Calculated properties

formula & space group & theory & bulk modulus [GPa] \\
\hline
AuInTe$_{2}$ & R3m, No. 160 & GGA-PBEsol & 49 \\
Ca2SnSe2S2 & Pbam & HISS & 54 \\
Ba$_{5}$Ca$_{3}$Cd$_{2}$ & P1, No. 1 & MACE-MPA-0 (machine-learned potential) & 13 \\
Ru$_{4}$Hf$_{3}$Si & Im$\bar{3}$m, No. 229 & PET-OMAD-S (machine-learned potential) & 214 \\